DFT results

r2SCAN+rVV10 shifted to the HSE06 gap run on rhombohedral Na₄Ho₃TmSe₈ (R3̄m) (remark: 4f levels left out) finished: calculated onset–gap separation (E_onset − E_gap) = 0.98 eV, direct optical absorption onset E_onset at 10 μm⁻¹ = 3.70 eV, direct optical absorption coefficient α at λ = 589 nm = 0.00 per μm, limiting efficiency of a 0.5-micrometre-thick solar cell based on the direct absorption spectrum = 0.7 %